Computed values

As₅B₂Ga₂In (#160) by SCAN+rVV10 -> E_form 0.03 eV/atom
AlO₂SY (#99) by LAK -> E_form -3.09 eV/atom
NiPTi (#187) by rSCAN -> E_form -1.01 eV/atom
B₂GaN₂P (#119) by PBEsol+D3(BJ) (remark: doubtful: it includes the strain energy of another functional's geometry) -> E_form -0.38 eV/atom